Relaxed structures from a DFT study of Si substituting for Al at the metastable form of the coincidence interface of Al-terminated θ-CuAl2(001) with Ta-terminated WC-type TaN(0001)

They can include metastable forms and reference structures, such as a clean host or a free molecule. Learned potentials proposed many of the starting structures, and made any amorphous part.

A slab (Al61Cu31N45SiTa60), relaxed in r2SCAN with the first 48 atoms held:
198
Lattice="6.0007 6.0007 0 -12.0015 6.0007 0 0 0 35.87" pbc="T T F"
N 1.967 2.003 13.746
N -9.244 5.205 13.701
N -1.64 5.608 13.749
N 5.959 5.995 13.748
N -4.458 6.418 13.737
N -7.236 7.208 13.728
N -5.248 9.198 13.729
N -0.849 2.811 13.8
N -3.647 3.6 13.75
N 3.955 4.006 13.758
N -6.449 4.395 13.77
N 1.171 4.793 13.791
N 3.167 6.791 13.792
N 0.359 7.603 13.777
N -2.434 8.411 13.771
Ta -2.058 4.021 15.233
Ta -4.83 4.807 15.187
Ta -7.667 5.622 15.172
Ta -0.032 5.969 15.22
Ta -10.415 6.375 15.155
Ta -2.847 6.792 15.186
Ta 1.994 7.993 15.224
Ta -8.406 8.381 15.191
Ta -3.663 9.628 15.174
Ta -6.42 10.367 15.196
Ta -1.217 1.165 15.271
Ta 0.796 3.179 15.269
Ta 2.786 5.175 15.32
Ta -5.641 7.603 15.251
Ta -0.816 8.777 15.311
Cu -6.507 4.689 17.241
Cu -2.725 8.471 17.238
Cu -9.609 7.434 17.337
Cu -5.468 11.582 17.341
Cu -2.266 2.542 17.418
Cu -0.575 4.23 17.422
Al -4.4 3.554 17.631
Al -8.997 4.958 17.6
Al -4.42 6.395 17.588
Al -1.588 6.365 17.612
Al 1.157 6.792 17.597
Al -7.696 9.639 17.56
Al -7.13 7.01 17.697
Al -5.054 9.099 17.7
Al 0.059 1.906 17.804
Al 1.781 4.058 17.799
Al 3.898 6.176 17.794
Al -0.806 8.773 18.719
Ta -1.244 1.205 6.514
Ta 0.756 3.206 6.514
Ta -2.042 4.003 6.514
Ta -4.841 4.802 6.507
Ta 2.757 5.206 6.515
Ta -7.642 5.603 6.5
Ta -0.041 6.003 6.515
Ta -10.445 6.406 6.503
Ta -2.84 6.802 6.507
Ta -5.642 7.604 6.5
Ta 1.959 8.003 6.515
Ta -8.445 8.406 6.504
Ta -0.84 8.802 6.508
Ta -3.642 9.604 6.5
Ta -6.445 10.406 6.504
N 1.955 2.007 7.98
N -0.843 2.805 7.99
N -3.642 3.603 7.987
N 3.955 4.007 7.981
N -6.442 4.402 7.979
N 1.157 4.805 7.99
N -9.245 5.205 7.973
N -1.641 5.603 7.987
N 5.955 6.007 7.98
N -4.442 6.403 7.978
N 3.157 6.805 7.991
N -7.245 7.206 7.974
N 0.358 7.604 7.989
N -2.441 8.404 7.979
N -5.245 9.206 7.974
Ta -1.239 1.2 9.416
Ta 0.762 3.2 9.416
Ta -2.037 3.998 9.415
Ta -4.837 4.797 9.406
Ta 2.762 5.2 9.417
Ta -7.637 5.598 9.396
Ta -0.036 5.999 9.416
Ta -10.44 6.401 9.399
Ta -2.836 6.798 9.406
Ta -5.637 7.599 9.397
Ta 1.964 7.998 9.416
Ta -8.439 8.401 9.401
Ta -0.836 8.798 9.41
Ta -3.637 9.599 9.396
Ta -6.439 10.401 9.402
N -9.241 5.202 10.846
N 1.957 2.007 10.859
N -0.841 2.802 10.879
N -3.64 3.599 10.871
N 3.957 4.005 10.863
N -6.441 4.398 10.862
N 1.161 4.802 10.88
N -1.638 5.602 10.87
N 5.955 6.005 10.86
N -4.441 6.402 10.858
N 3.16 6.801 10.881
N -7.241 7.203 10.851
N 0.36 7.602 10.876
N -2.436 8.402 10.862
N -5.242 9.202 10.851
Ta -1.239 1.201 12.338
Ta 0.761 3.2 12.337
Ta -2.037 3.999 12.325
Ta -4.84 4.798 12.311
Ta 2.763 5.2 12.34
Ta -7.637 5.597 12.295
Ta -0.035 6 12.329
Ta -10.441 6.402 12.293
Ta -2.836 6.801 12.311
Ta -5.639 7.6 12.303
Ta 1.962 7.997 12.33
Ta -8.439 8.402 12.305
Ta -0.837 8.799 12.333
Ta -3.636 9.598 12.295
Ta -6.441 10.401 12.306
Cu -3.438 1.897 19.338
Cu 0.047 5.391 19.346
Cu -8.829 8.338 19.348
Cu -6.397 10.779 19.332
Cu -5.94 5.189 19.434
Cu -3.214 7.881 19.428
Al -1.921 3.863 19.835
Al -10.279 6.226 19.887
Al -1.161 1.052 20.381
Al 0.891 3.099 20.389
Al -8.323 4.287 20.601
Al -5.14 9.051 20.621
Al -5.158 3.075 20.735
Al -3.871 5.823 20.7
Al 1.913 6.034 20.737
Al -7.075 7.123 20.664
Al -1.115 7.12 20.731
Al 3.76 4.19 20.77
Cu -3.083 2.134 21.7
Cu -0.196 5.03 21.694
Cu -9.191 8.018 21.709
Cu -6.063 11.143 21.694
Cu -6.14 5.101 21.793
Cu -3.144 8.099 21.779
Al 0.814 1.14 22.939
Al -1.087 3.032 22.921
Al 3.854 6.078 22.943
Al 1.87 4.094 22.955
Al -4.073 4.153 23.011
Al -8.192 6.024 23.017
Al -2.205 6.024 22.999
Al -5.166 7.114 22.958
Al 0.788 7.16 22.959
Al -7.085 9.011 22.958
Al -1.119 9.086 22.957
Al -4.08 10.141 22.978
Cu -3.117 2.094 24.132
Cu -0.159 5.087 24.119
Cu -6.136 11.085 24.114
Cu -6.138 5.087 24.206
Cu -9.158 8.073 24.155
Cu -3.14 8.09 24.164
Al -5.184 3.028 25.245
Al 1.889 6.036 25.171
Al -1.079 1.136 25.338
Al 0.8 3.06 25.319
Al -2.153 4.135 25.316
Al 3.81 4.102 25.262
Al -10.094 6.035 25.321
Al -1.106 7.121 25.276
Al -5.232 8.98 25.275
Al -8.19 4.126 25.367
Al -4.085 6.024 25.356
Al -7.142 7.113 25.353
Cu -3.205 8.098 26.546
Cu -6.13 10.985 26.499
Cu -3.209 2.005 26.656
Cu -6.158 5.036 26.686
Cu -0.055 5.144 26.707
Cu -9.139 8.1 26.682
Al -3.99 4.184 27.515
Al 0.315 7.67 27.496
Al -1.162 3.009 27.586
Al -8.266 5.989 27.575
Al -5.313 7.156 27.589
Al -2.193 6.071 27.654
Cu 4.499 6.545 27.838
Al -11.061 6.907 27.787
Al -4.167 10.073 27.767
Al 2.184 5.927 27.862
Al 1.364 3.514 28.016
Al -1.572 9.4 28.047
Al -7.951 9.912 27.963
Si -6.07 10.972 29.086
Al -3.404 7.898 29.258

A slab (Al62Cu31N45Ta60), relaxed in r2SCAN with the first 48 atoms held:
198
Lattice="6.0007 6.0007 0 -12.0015 6.0007 0 0 0 35.87" pbc="T T F"
N 1.967 2.003 13.746
N -9.244 5.205 13.701
N -1.64 5.608 13.749
N 5.959 5.995 13.748
N -4.458 6.418 13.737
N -7.236 7.208 13.728
N -5.248 9.198 13.729
N -0.849 2.811 13.8
N -3.647 3.6 13.75
N 3.955 4.006 13.758
N -6.449 4.395 13.77
N 1.171 4.793 13.791
N 3.167 6.791 13.792
N 0.359 7.603 13.777
N -2.434 8.411 13.771
Ta -2.058 4.021 15.233
Ta -4.83 4.807 15.187
Ta -7.667 5.622 15.172
Ta -0.032 5.969 15.22
Ta -10.415 6.375 15.155
Ta -2.847 6.792 15.186
Ta 1.994 7.993 15.224
Ta -8.406 8.381 15.191
Ta -3.663 9.628 15.174
Ta -6.42 10.367 15.196
Ta -1.217 1.165 15.271
Ta 0.796 3.179 15.269
Ta 2.786 5.175 15.32
Ta -5.641 7.603 15.251
Ta -0.816 8.777 15.311
Cu -6.507 4.689 17.241
Cu -2.725 8.471 17.238
Cu -9.609 7.434 17.337
Cu -5.468 11.582 17.341
Cu -2.266 2.542 17.418
Cu -0.575 4.23 17.422
Al -4.4 3.554 17.631
Al -8.997 4.958 17.6
Al -4.42 6.395 17.588
Al -1.588 6.365 17.612
Al 1.157 6.792 17.597
Al -7.696 9.639 17.56
Al -7.13 7.01 17.697
Al -5.054 9.099 17.7
Al 0.059 1.906 17.804
Al 1.781 4.058 17.799
Al 3.898 6.176 17.794
Al -0.806 8.773 18.719
Ta -1.244 1.205 6.514
Ta 0.756 3.206 6.514
Ta -2.042 4.003 6.514
Ta -4.841 4.802 6.507
Ta 2.757 5.206 6.515
Ta -7.642 5.603 6.5
Ta -0.041 6.003 6.515
Ta -10.445 6.406 6.503
Ta -2.84 6.802 6.507
Ta -5.642 7.604 6.5
Ta 1.959 8.003 6.515
Ta -8.445 8.406 6.504
Ta -0.84 8.802 6.508
Ta -3.642 9.604 6.5
Ta -6.445 10.406 6.504
N 1.955 2.007 7.98
N -0.843 2.804 7.99
N -3.642 3.603 7.987
N 3.955 4.007 7.981
N -6.442 4.402 7.979
N 1.157 4.805 7.99
N -9.245 5.205 7.973
N -1.641 5.603 7.987
N 5.955 6.007 7.98
N -4.442 6.403 7.978
N 3.157 6.805 7.991
N -7.245 7.206 7.974
N 0.358 7.604 7.989
N -2.441 8.404 7.979
N -5.245 9.206 7.974
Ta -1.239 1.2 9.416
Ta 0.762 3.2 9.416
Ta -2.037 3.998 9.415
Ta -4.837 4.797 9.406
Ta 2.762 5.2 9.417
Ta -7.637 5.598 9.396
Ta -0.036 5.998 9.416
Ta -10.44 6.4 9.399
Ta -2.836 6.798 9.406
Ta -5.638 7.599 9.397
Ta 1.964 7.998 9.416
Ta -8.439 8.401 9.401
Ta -0.836 8.798 9.41
Ta -3.637 9.599 9.396
Ta -6.439 10.401 9.402
N -9.241 5.202 10.846
N 1.957 2.007 10.859
N -0.841 2.802 10.879
N -3.64 3.599 10.871
N 3.957 4.005 10.863
N -6.441 4.398 10.862
N 1.161 4.802 10.88
N -1.638 5.602 10.87
N 5.955 6.005 10.86
N -4.441 6.402 10.858
N 3.16 6.801 10.881
N -7.241 7.203 10.851
N 0.36 7.602 10.876
N -2.436 8.402 10.862
N -5.242 9.202 10.851
Ta -1.239 1.201 12.338
Ta 0.761 3.2 12.337
Ta -2.038 3.999 12.325
Ta -4.84 4.798 12.311
Ta 2.762 5.199 12.34
Ta -7.637 5.597 12.295
Ta -0.035 6 12.329
Ta -10.441 6.402 12.293
Ta -2.836 6.801 12.311
Ta -5.639 7.6 12.303
Ta 1.962 7.997 12.33
Ta -8.439 8.402 12.305
Ta -0.837 8.799 12.333
Ta -3.636 9.598 12.295
Ta -6.441 10.401 12.306
Cu -3.447 1.904 19.343
Cu 0.053 5.39 19.349
Cu -8.836 8.342 19.343
Cu -6.403 10.785 19.326
Cu -5.947 5.2 19.441
Cu -3.218 7.875 19.424
Al -1.919 3.869 19.811
Al -10.281 6.229 19.877
Al -1.17 1.067 20.37
Al 0.88 3.109 20.391
Al -8.309 4.3 20.592
Al -5.136 9.063 20.618
Al -5.159 3.092 20.747
Al -3.855 5.818 20.702
Al -7.076 7.14 20.656
Al -1.116 7.114 20.73
Al 3.748 4.202 20.754
Al 1.901 6.051 20.757
Cu -3.085 2.154 21.708
Cu -0.204 5.042 21.709
Cu -9.202 8.025 21.697
Cu -6.073 11.163 21.675
Cu -6.122 5.123 21.804
Cu -3.131 8.109 21.772
Al 0.786 1.164 22.923
Al 1.857 4.119 22.948
Al 3.849 6.103 22.938
Al -7.092 9.029 22.94
Al -4.071 10.17 22.934
Al -1.107 3.059 22.954
Al -4.065 4.167 23.045
Al -8.189 6.036 23
Al -2.197 6.043 23.025
Al -5.146 7.136 22.956
Al 0.786 7.175 22.984
Al -1.097 9.102 22.966
Cu -9.169 8.102 24.121
Cu -6.145 11.103 24.089
Cu -3.122 2.107 24.155
Cu -6.109 5.134 24.219
Cu -0.167 5.101 24.154
Cu -3.116 8.119 24.156
Al 1.883 6.05 25.164
Al -5.206 9.011 25.158
Al -5.183 3.07 25.31
Al 0.762 3.05 25.307
Al 3.791 4.136 25.288
Al -10.094 6.052 25.28
Al -1.106 7.138 25.318
Al -7.142 7.167 25.298
Al -1.099 1.093 25.363
Al -2.154 4.134 25.353
Al -8.104 4.169 25.35
Al -4.064 6.083 25.428
Cu -6.091 10.927 26.498
Cu -9.194 8.093 26.591
Cu -3.156 8.13 26.551
Cu -3.212 1.989 26.708
Cu -6.072 5.212 26.706
Cu -0.055 5.117 26.77
Al -3.884 10.285 27.43
Al 0.367 7.591 27.532
Al -5.599 7.753 27.547
Al -1.123 2.898 27.584
Al -3.956 4.198 27.568
Al -8.074 6.208 27.693
Al -2.223 6.154 27.741
Al 2.289 5.805 27.785
Cu 4.593 6.414 27.869
Al -10.957 6.762 27.881
Al 1.377 3.431 28.022
Al -1.382 9.477 28.028
Al -7.881 9.736 27.985
Al -3.506 8.305 29.185
Al -5.756 10.409 29.239

A slab (Al61Cu31N45SiTa60), relaxed in r2SCAN with the first 48 atoms held:
198
Lattice="6.0007 6.0007 0 -12.0015 6.0007 0 0 0 35.87" pbc="T T F"
N 1.967 2.003 13.746
N -9.244 5.205 13.701
N -1.64 5.608 13.749
N 5.959 5.995 13.748
N -4.458 6.418 13.737
N -7.236 7.208 13.728
N -5.248 9.198 13.729
N -0.849 2.811 13.8
N -3.647 3.6 13.75
N 3.955 4.006 13.758
N -6.449 4.395 13.77
N 1.171 4.793 13.791
N 3.167 6.791 13.792
N 0.359 7.603 13.777
N -2.434 8.411 13.771
Ta -2.058 4.021 15.233
Ta -4.83 4.807 15.187
Ta -7.667 5.622 15.172
Ta -0.032 5.969 15.22
Ta -10.415 6.375 15.155
Ta -2.847 6.792 15.186
Ta 1.994 7.993 15.224
Ta -8.406 8.381 15.191
Ta -3.663 9.628 15.174
Ta -6.42 10.367 15.196
Ta -1.217 1.165 15.271
Ta 0.796 3.179 15.269
Ta 2.786 5.175 15.32
Ta -5.641 7.603 15.251
Ta -0.816 8.777 15.311
Cu -6.507 4.689 17.241
Cu -2.725 8.471 17.238
Cu -9.609 7.434 17.337
Cu -5.468 11.582 17.341
Cu -2.266 2.542 17.418
Cu -0.575 4.23 17.422
Al -4.4 3.554 17.631
Al -8.997 4.958 17.6
Al -4.42 6.395 17.588
Al -1.588 6.365 17.612
Al 1.157 6.792 17.597
Al -7.696 9.639 17.56
Al -7.13 7.01 17.697
Al -5.054 9.099 17.7
Al 0.059 1.906 17.804
Al 1.781 4.058 17.799
Al 3.898 6.176 17.794
Al -0.806 8.773 18.719
Ta -1.244 1.205 6.514
Ta 0.756 3.206 6.514
Ta -2.042 4.003 6.514
Ta -4.841 4.802 6.507
Ta 2.757 5.206 6.514
Ta -7.642 5.603 6.5
Ta -0.041 6.003 6.515
Ta -10.445 6.406 6.503
Ta -2.84 6.802 6.507
Ta -5.642 7.604 6.5
Ta 1.959 8.003 6.515
Ta -8.445 8.406 6.504
Ta -0.84 8.802 6.508
Ta -3.642 9.604 6.5
Ta -6.445 10.406 6.504
N 1.955 2.007 7.98
N -0.843 2.805 7.99
N -3.642 3.603 7.987
N 3.955 4.007 7.981
N -6.442 4.402 7.979
N 1.157 4.805 7.99
N -9.245 5.205 7.973
N -1.641 5.603 7.987
N 5.955 6.007 7.98
N -4.442 6.403 7.978
N 3.157 6.805 7.99
N -7.245 7.206 7.973
N 0.359 7.604 7.988
N -2.441 8.404 7.979
N -5.245 9.206 7.974
Ta -1.239 1.2 9.416
Ta 0.762 3.2 9.416
Ta -2.037 3.998 9.415
Ta -4.837 4.797 9.405
Ta 2.762 5.2 9.417
Ta -7.637 5.598 9.396
Ta -0.036 5.998 9.416
Ta -10.44 6.4 9.399
Ta -2.836 6.798 9.405
Ta -5.637 7.599 9.397
Ta 1.964 7.998 9.416
Ta -8.439 8.401 9.401
Ta -0.836 8.798 9.409
Ta -3.637 9.599 9.396
Ta -6.439 10.401 9.402
N -9.241 5.202 10.846
N 1.957 2.007 10.859
N -0.841 2.802 10.879
N -3.64 3.599 10.87
N 3.957 4.005 10.863
N -6.441 4.398 10.861
N 1.161 4.802 10.88
N -1.638 5.602 10.87
N 5.955 6.005 10.86
N -4.441 6.402 10.858
N 3.16 6.801 10.881
N -7.241 7.203 10.851
N 0.36 7.602 10.875
N -2.436 8.402 10.861
N -5.242 9.202 10.851
Ta -1.239 1.201 12.337
Ta 0.761 3.2 12.336
Ta -2.037 3.999 12.325
Ta -4.84 4.798 12.311
Ta 2.763 5.2 12.34
Ta -7.637 5.597 12.295
Ta -0.035 6 12.329
Ta -10.441 6.402 12.293
Ta -2.837 6.801 12.311
Ta -5.639 7.6 12.303
Ta 1.962 7.997 12.33
Ta -8.439 8.402 12.305
Ta -0.837 8.799 12.333
Ta -3.636 9.598 12.295
Ta -6.441 10.401 12.306
Cu -3.436 1.904 19.339
Cu 0.036 5.392 19.35
Cu -8.816 8.334 19.329
Cu -6.381 10.772 19.315
Cu -5.919 5.176 19.442
Cu -3.201 7.887 19.442
Al -1.922 3.871 19.856
Al -10.255 6.216 19.905
Al -1.143 1.059 20.361
Al 0.888 3.104 20.378
Al -8.296 4.269 20.603
Al -7.065 7.107 20.64
Al -5.138 9.041 20.622
Al -5.158 3.074 20.746
Al 3.759 4.205 20.726
Al -3.863 5.833 20.718
Al 1.91 6.04 20.724
Al -1.113 7.125 20.75
Cu -3.071 2.138 21.689
Cu -0.181 5.043 21.711
Cu -9.175 8.032 21.668
Cu -6.061 11.141 21.657
Cu -6.125 5.098 21.816
Cu -3.143 8.103 21.81
Al 0.828 1.147 22.865
Al -1.074 3.035 22.901
Al 1.885 4.11 22.927
Al 3.865 6.074 22.913
Al -7.068 9.025 22.897
Al -4.048 10.188 22.939
Al -4.066 4.161 23.018
Al -2.198 6.037 23.02
Al -8.164 6.05 22.985
Al -5.164 7.105 22.967
Al 0.801 7.147 22.967
Al -1.118 9.087 22.985
Cu -3.119 2.086 24.106
Cu -0.146 5.085 24.145
Cu -9.134 8.098 24.093
Cu -6.116 11.106 24.073
Cu -3.15 8.093 24.221
Cu -6.138 5.099 24.258
Al -5.175 3.019 25.235
Al 3.84 4.104 25.215
Al -10.063 6.045 25.206
Al 1.91 6.022 25.216
Al -5.222 9.045 25.156
Al -1.073 1.12 25.276
Al 0.797 3.025 25.267
Al -2.184 4.149 25.259
Al -7.129 7.128 25.325
Al -1.101 7.148 25.281
Al -8.195 4.106 25.411
Al -4.126 6.04 25.423
Cu -6.113 10.96 26.542
Cu -3.211 1.985 26.601
Cu -9.125 8.113 26.622
Cu -3.315 8.098 26.639
Cu -0.06 5.139 26.708
Cu -6.168 4.992 26.761
Al 0.859 0.972 27.542
Al -1.161 2.99 27.525
Al -3.892 4.081 27.484
Al -8.322 5.972 27.507
Al 0.31 7.694 27.504
Al -2.152 6.112 27.613
Al -6.106 8.499 27.612
Si -4.116 10.23 27.608
Cu 4.45 6.536 27.713
Al 1.367 3.523 27.945
Al 3.959 4.112 27.96
Al 2.126 6 27.99
Al -1.581 9.358 28.095
Al -4.746 6.376 28.243
Al -3.705 8.444 29.334
